Computed values

## Ba$_{3}$Co$_{10}$O$_{17}$(10-14) surface (space group R-3m)
r2SCAN results
surface energy γ: 1.12 J m-2

## Tb$_{5}$Zn$_{4}$In (space group P4/mmm)
r2SCAN results
modulus of rigidity (G): 37 GPa
Young modulus: 93 GPa

## ThWSi$_{2}$(210) surface (space group Pnma)
LDA results
E$_{vac}$ − E$_{F}$: 4.15 eV

## Nb$_{5}$Te (space group Cmmm)
r²SCAN+rVV10 results
elongation of the Wulff shape: 1.01
flatness of the Wulff construction: 1.06
percentage of total facet area from the dominant form in the equilibrium morphology: 24 %
weighted surface energy γ̄ (Wulff shape): 1.95 J m-2
nanoparticle formation energy (size 5 nm): 0.166 eV atom⁻¹
sphericity of the equilibrium crystal shape: 0.95

## Al$_{2}$SiTe(100) surface (space group I-42d)
r²SCAN+rVV10 results
surface energy γ: 0.91 J m-2

## K2SeO3 (space group P-3)
perturbation theory for the dielectric response (r²SCAN) results
high-frequency dielectric constant ε$_{∞}$ used in the polaron model: 2.55

## perovskite YRuO$_{3}$
r²SCANh results
net magnetic moment μ: 0.00 μB per atom

## CuAu-ordered InGaP2 (space group P-4m2), Ni on Ga's site
the study of a defect (r²SCAN, against HSE06's band edges) results
mid-gap defect formation energy in the most favourable chemical-potential limit: 1.37 eV